Calculated properties

optB88-vdW//r²SCAN+rVV10 gives the reaction HfCl4 → HfCl3* + Cl* on clean Mo(110) (slab cell with a surface area of 1.12 nm²) (remark: not checked against measurements; the product is barely a minimum) a reaction energy to the adsorbed products, relative to the separated reactants of -2.76 eV.
optB88-vdW//r²SCAN+rVV10 gives the reaction O-H* + HfCl4 → O-HfCl3* + HCl at a full inhibitor layer of (dimethylamino)trimethylsilane (bound by SiMe3(NMe2) + H* → SiC3H9* + C2H7N; 3.4 per nm²) on a-InGaZnO4 (6.9 OH/nm²) (slab cell with a surface area of 1.16 nm²) (remark: not checked against measurements; a product has no bond to the surface, and might desorb; a surface atom is drawn up, over an unknown barrier; one patch of a glass that a learned potential made; the slab has a lower form) an E(separated products) − E(separated reactants) of 0.78 eV.
rev-vdW-DF2 gives the bond-breaking step that turns adsorbed Ti(NH2)I into adsorbed Ti(NH2) plus iodine adatom on N/Ti-terminated TiN(100) (remark: this method puts whole depositions too far uphill) a reaction energy with each species adsorbed separately of 1.42 eV.
rev-vdW-DF2 gives the reaction AlClI2* → AlClI* + I* on Al-terminated Al3Ti(110) (remark: this method puts whole depositions too far uphill) a reaction energy with each species adsorbed separately of 0.03 eV.
rev-vdW-DF2 gives the transfer of CH3CH(CH2)CH3 from adsorbed Al(CH3CH(CH2)CH3)(Me-amd) onto the Al/Co-terminated CoAl(110) surface to leave adsorbed Al(Me-amd) (Me-amd: N,N'-dimethylacetamidinate) (remark: this method puts whole depositions too far uphill) a reaction energy with each species adsorbed separately of -0.16 eV.
rev-vdW-DF2 gives CH2CC* + O* → CHCC* + OH* on Ni(111) (remark: not checked against measurements) a reaction energy with each species adsorbed separately of 0.39 eV.
r²SCAN+rVV10 predicts that the reaction [C2H5O]* + MoO2Cl2 → Cl* + [C2H5O]MoO2Cl at a full inhibitor layer of ethanol (bound by EtOH + OH* → C2H5O* + H2O; 5.9 per nm²) on amorphous HfO2 with 6.7 OH per nm² (1.19 nm² cell) (remark: not checked against measurements; in the adsorbed product the ligand only bridges to the surface; one patch of a glass that a learned potential made) has a reaction energy to the adsorbed products, relative to the separated reactants of -0.37 eV.
rev-vdW-DF2 gives the reaction of adsorbed MoCl4 with adsorbed H to produce adsorbed MoCl3 and HCl on the Mo/N-terminated (001) surface of β-Mo2N (remark: this method puts whole depositions too far uphill) a reaction energy with each species adsorbed separately of 2.16 eV.
RPBE//rev-vdW-DF2 gives SiCl3F* -> SiCl2F* + Cl* on RhSi(011) with the MnP structure, Si-terminated, in the b < a < c setting (remark: not checked against measurements) a reaction energy with each species adsorbed separately of -0.91 eV.
optB88-vdW//rev-vdW-DF2 gives SiIN(C(CH3)(NCH3))(CH3)* → Me-amd* + SiI* on Ni-terminated δ-Ni2Si(100) (b < a < c) (Me-amd: N,N'-dimethylacetamidinate) (remark: not checked against measurements; an adsorbate has partly split; a bond is so stretched that an adsorbate may be little more than its pieces) a reaction energy with each species adsorbed separately of 0.21 eV.
rev-vdW-DF2 on r²SCAN+rVV10 geometries gives the reaction Ge-S + H2O → Ge-OH + H-S of one molecule with one Ge-S bond in a-GeS2 (scission of a representative 2.22 Å bond, with 4 S around the attacked germanium and 2 Ge subtending 100° at the leaving sulfur) (remark: the same calculation in r2SCAN+rVV10 missed its lab check on reaction energies; a learned potential made the glass) a ΔE_r with respect to the isolated gas molecule and the empty glass host (exothermic if < 0) of 0.54 eV.
RPBE//rev-vdW-DF2 predicts that CHCHCHCHCH* -> CHCHCCHCH* + H* on PtSi(011) with Si termination, in the b < a < c setting (remark: not checked against measurements) has a reaction energy with each species adsorbed separately of -0.07 eV.
r²SCAN+rVV10 predicts that the etch step (*N)2SiF2 + HF(g) + H2O(g) → (*N)SiF3 + *NH + H2O(g) (HF breaking the Si-N back bond, with H2O as the proton's relay; once the site has reacted with 1 HF) on a-Si3N4 with 4.3 NH2/nm² and 4.3 NH/nm² (at the silicon atom that originally has 1.59 and 1.61 Å Si-F bonds and 1.73 and 1.75 Å Si-N bonds, losing the 1.73 Å bond, 1.16 nm² per cell) (remark: not checked against measurements; its edge-sharing tetrahedra may be unusually reactive; one patch of a glass that a learned potential made; one site of one small amorphous model; the surface is metastable, as it has a lower form) has a net energy change from isolated reactants to isolated products of -0.26 eV and an energy of reaction from infinitely separated reactants to surface-bound products prior to desorption of -0.83 eV.
RPBE//rev-vdW-DF2 gives the reaction cyclo[CH(SiI)CHCHCHCH]* → cyclo[CH(Si)CHCHCHCH]* + I* on Ni/Si-terminated NiSi(111) (remark: not checked against measurements) a reaction energy with each species adsorbed separately of -0.74 eV.
r²SCAN+rVV10//rev-vdW-DF2 gives the bond-breaking step that turns adsorbed CHNH into adsorbed HCN plus hydrogen adatom on Al/Ni-terminated NiAl(110) (remark: not checked against measurements) a reaction energy with each species adsorbed separately of 0.10 eV.
r²SCAN+rVV10 gives the reaction SiHCl2* → SiHCl* + Cl* (decomposition of an adsorbed fragment; the group's Cl moves to a surface Si atom that is three or more bonds from its site, and its Si atom bonds to a surface Si atom that is two bonds from its site) at the two atoms of one dimer (Si-SiHCl2 and Si-H) on clean Si(001)-(2×1) apart from the reaction site (lateral cell area of 2.36 nm²) (remark: not checked against measurements) a ΔE to the best-site product found of -0.90 eV.
RPBE//r²SCAN+rVV10 predicts that the etch step *WCl + *Cl → WCl2(g) (the W is an adatom, and takes Cl from the terrace) on W(110) with 0.9 Cl per nm² on its terrace (1.13 nm² cell) (remark: not checked against measurements) has a reaction energy excluding product desorption of 0.06 eV.
optB88-vdW//r²SCAN+rVV10 predicts that the reaction [C4H12NSi]* + Ru(tmm)(CO)3 → [C4H12NSi]Ru(tmm)(CO)2* + CO (Ru(tmm)(CO)3 = tricarbonyl(trimethylenemethane)ruthenium) at a full inhibitor layer of bis(dimethylamino)dimethylsilane (bound by SiMe2(NMe2)2 + H* → SiC4H12N* + C2H7N; 3.1 per nm²) on a-Ta2O5 (4.7 OH/nm²) (slab cell with a surface area of 1.27 nm²) (remark: not checked against measurements; one patch of a glass that a learned potential made; the slab has a lower form) has a reaction energy to the adsorbed products, relative to the separated reactants of 0.69 eV and an E(separated products) − E(separated reactants) of 0.95 eV.
r²SCAN+rVV10 gives the reaction [C4H9S]* + AlMe3 → Me* + [C4H9S]AlMe2* (AlMe3 = trimethylaluminium) at a full inhibitor layer of butanethiol (bound by BuSH → C4H9S* + ½ H2; 5.7 per nm²), less one molecule per cell, on bare Ru(0001) (1.57 nm² cell) (remark: not checked against measurements; the separated products may be too high) an E(separated products) − E(separated reactants) of 1.24 eV.
r²SCAN+rVV10//rev-vdW-DF2 gives the reaction AlH(Me-amd)* → Al(Me-amd)* + H* on Ir(111) (Me-amd: N,N'-dimethylacetamidinate) (remark: this method puts whole depositions too far uphill; a bond is so stretched that an adsorbate may be little more than its pieces) a reaction energy with each species adsorbed separately of 0.13 eV.
HSE06-D3(BJ)//r²SCAN+rVV10 gives the reaction MoO2Cl* + H2 → MoHO2* + HCl on amorphous WO3 with 4.1 OH per nm² (a model of tungsten's native oxide), carrying the product of O-H* + MoO2Cl2 → O-MoO2Cl* + HCl (1.46 nm² cell) (remark: not checked against measurements; one patch of a glass that a learned potential made; the precursor's own reaction is doubtful) a reaction energy to the adsorbed products, relative to the separated reactants of 0.90 eV, an E(separated products) − E(separated reactants) of 1.20 eV, a net reaction energy with reactants and products at infinite separation and the surface annealed of 1.05 eV and a by-product desorption energy of 0.31 eV.
optB88-vdW//r²SCAN+rVV10 predicts that the reaction O-H* + SiH3Me → O-SiH2Me* + H2 (SiH3Me = methylsilane) on amorphous Si2N2O with 1.7 NH2, 3.4 OH and 3.4 NH per nm² (1.18 nm² cell) (remark: not checked against measurements; its edge-sharing tetrahedra may be unusually reactive; one patch of a glass that a learned potential made; the slab has a lower form) has an E(separated products) − E(separated reactants) of -1.22 eV.
ωB97M-V//r²SCAN+rVV10 gives the reaction W(CO)6 → W(CO)5* + CO at a full inhibitor layer of (dimethylamino)trimethylsilane (bound by SiMe3(NMe2) + H* → SiC3H9* + C2H7N; 2.8 per nm²) on amorphous SiO2 with 4.1 OH per nm² (1.45 nm² cell) (remark: not checked against measurements; one patch of a glass that a learned potential made; the slab has a lower form) a reaction energy to the adsorbed products, relative to the separated reactants of 0.86 eV and an E(separated products) − E(separated reactants) of 0.96 eV.
PBE0-D3(BJ) on r²SCAN+rVV10 geometries predicts that the reaction B-O + H2O → B-OH + H-O of one molecule with one B-O bond in BPSG dielectric containing three boron and two phosphorus atoms per 14 silicon atoms (represented by Si28B6P4O75) (one scissile bond (1.37 Å, chosen for a low TS), attacked B center bound to 3 O, leaving-group O to 1 B and 1 Si at 123° to the scissile bond) (remark: the same calculation in r2SCAN+rVV10 missed its lab check on reaction energies; the glass is a bond-switching model; other bonds change too) has a ΔE_r with respect to the isolated gas molecule and the empty glass host (exothermic if < 0) of -0.36 eV.
optB88-vdW//r²SCAN+rVV10 predicts that the reaction MoO2Br2 → MoOBr2* + O* on clean Co(0001) (slab cell with a surface area of 0.84 nm²) (remark: not checked against measurements) has an E(adsorbed products) − E(separated reactants), with the surface annealed of -2.06 eV.
rev-vdW-DF2 gives the reaction cyclo[CCCHCHCHCHCHCH]* → CHCHCHCHCCCHCH* on Si-terminated IrSi(011) (axes b < a < c) (remark: not checked against measurements) a reaction energy with each species adsorbed separately of -0.41 eV.
RPBE//r²SCAN+rVV10 predicts that the reaction PH2* → PH* + H* (decomposition of an adsorbed fragment; the group's H moves to a surface Ge atom that is three or more bonds from its site, and its P atom bonds to a surface Sn atom that is bonded to its site) at the two atoms of one dimer (Ge-PH2 and Sn-H) on clean Ge(001)-(2×1) apart from the reaction site (lateral cell area of 2.56 nm²) (remark: not checked against measurements) has a reaction energy ΔE of 0.19 eV.
r²SCAN+rVV10//rev-vdW-DF2 predicts that the reaction NHNH* → 2 NH* on Cu(111) (remark: not checked against measurements) has a reaction energy with each species adsorbed separately of -1.15 eV.
optB88-vdW//r²SCAN+rVV10 predicts that the reaction [C2H3O2]* + Ru(tmm)(CO)3 → [C2H3O2]Ru(tmm)(CO)2* + CO (Ru(tmm)(CO)3 = tricarbonyl(trimethylenemethane)ruthenium) at a full inhibitor layer of acetic acid (bound by AcOH + OH* → C2H3O2* + H2O; 4.1 per nm²) on a-MoO3 with 4.1 OH/nm² (Mo native oxide model) (slab cell with a surface area of 1.46 nm²) (remark: not checked against measurements; a structure isn't fully relaxed; one patch of a glass that a learned potential made; the reference layer relaxed to a lower form) has a reaction energy to the adsorbed products, relative to the separated reactants of 0.54 eV and an E(separated products) − E(separated reactants) of 0.80 eV.
r²SCAN+rVV10//rev-vdW-DF2 gives the reaction CH2C(CH)C(CH2)CH2* → CH2C(CH2)C(CH)CH* + H* on Ru/Si-terminated CsCl-type RuSi(110) (remark: not checked against measurements; the surface itself rearranges) a reaction energy with each species adsorbed separately of 0.21 eV.
RPBE//rev-vdW-DF2 gives the elementary step BH3* → BH2* + H* on Cl-covered Rh(111) with 7.0 preadsorbed Cl atoms per nm² (lateral cell area: 1.01 nm²) (remark: not checked against measurements) a reaction energy with each species adsorbed separately of -0.28 eV.
r²SCAN+rVV10//rev-vdW-DF2 gives Al(N(CH3)2)2(Cp)* → Al(N(CH3)2)2* + (Cp)* on the Al/Rh-terminated RhAl(110) surface (remark: this method puts whole depositions too far uphill) a reaction energy with each species adsorbed separately of -0.35 eV.